Computed values

When the ligand transfer F* + Al(C2H5)3 → C2H5* + AlF(C2H5)2, which hands C2H5 to a top Si atom (originally bonded to 3 O and 1 F) on α-cristobalite SiO2(101) with an F coverage of 4.9 nm⁻² (A = 1.63 nm² per surface cell) is calculated with r2SCAN+rVV10 (remark: this method missed its lab check on barriers; a higher saddle may lie on the way), the ΔE‡ relative to the adsorbed state is 0.73 eV, the TS energy relative to separated reactants is 0.05 eV, the backward barrier from the adsorbed product state is 1.49 eV and the overall energy barrier, desorption included (largest energy rise from any state to any later state) is 0.73 eV.